Simulation summary

crystal & space group & case & method & remark & result \\
\hline
orthorhombic Ag7 Al1 & Pmmm & - & DFT (LDA) & - & electronic density of states near the Fermi level (within about 0.2 eV) 0.276 states/eV per atom \\
Mn6FeInO2 & Fm-3m & - & DFT-PBEsol & - & electronic density of states near the Fermi level (within about 0.2 eV) 0.673 states/eV per atom; near-E_F spin polarization -25.63 %; polycrystalline shear modulus in the Voigt-Reuss-Hill approximation 48.95 GPa; E_Hill 130.3 GPa; single-crystal elastic constant C11 185.0 GPa; single-crystal elastic constant C12 100.8 GPa \\
monoclinic Nb3 Pt2 Si4 Ta1 & Cm & same cell size and shape as TaNb₃Ni₂Si₄ & DFT-PBEsol & - & electronic density of states near the Fermi level (within about 0.2 eV) 0.300 states/eV per atom \\
Pt2ZnGe2 & P-3m1 & at 6 GPa & rev-vdW-DF2 & - & electronic density of states near the Fermi level (within about 0.2 eV) 0.409 states/eV per atom \\
tetragonal Ag1 Au5 P1 & P4/mmm & - & DFT (LDA) & - & electronic density of states near the Fermi level (within about 0.2 eV) 0.325 states/eV per atom \\
Mn2FeInN & P4/mmm & - & DFT-PBEsol & - & electronic density of states near the Fermi level (within about 0.2 eV) 0.884 states/eV per atom; near-E_F spin polarization 1.16 %; maximum spin magnetic moment on a single atom 1.351 μ_B; magnetocrystalline anisotropy K per atom (K > 0 for an easy axis) 0.058 meV per atom; uniaxial magnetocrystalline anisotropy constant K_u (positive for easy axis) 0.831 MJ/m³; atomic orbital magnetic moment (most magnetic element) 0.021 μ_B \\
ε-Au₃In & - & [010]–[100] shear strain: +0.75% & DFT-PBEsol & - & electronic density of states near the Fermi level (within about 0.2 eV) 0.304 states/eV per atom; elastic strain energy 0.134 meV per atom; shear stress 0.277 GPa \\
tetragonal Ag2 Cd1 Mg3 & P4/mmm & - & DFT-HSE06 & doubtful: the k-mesh, or the interpolation on it, may be too coarse & electronic density of states near the Fermi level (within about 0.2 eV) 0.227 states/eV per atom \\
Y2Co2CPb2 & C2/m & - & SOGGA & - & electronic density of states near the Fermi level (within about 0.2 eV) 0.678 states/eV per atom \\
MoRu & Pm-3m & - & SCAN & - & electronic density of states near the Fermi level (within about 0.2 eV) 1.341 states/eV per atom; average v_F 4.605 10⁵ m/s; near-E_F spin polarization 24.29 %; maximum spin magnetic moment on a single atom 0.484 μ_B \\
monoclinic F6 Hg1 Tc1 & C2/m & - & r2SCAN+D3(BJ) & doubtful: the average over energy may be far from the value at the Fermi level itself, and can even change the other way & electronic density of states near the Fermi level (within about 0.2 eV) 1.426 states/eV per atom \\
Y3PbC & Pm-3m & +1.6% biaxial strain in the (110) plane & DFT-PBEsol & - & electronic density of states near the Fermi level (within about 0.2 eV) 0.465 states/eV per atom; elastic strain energy 6.504 meV per atom; average in-plane stress (σ_xx + σ_yy)/2 (tensile > 0) 2.818 GPa \\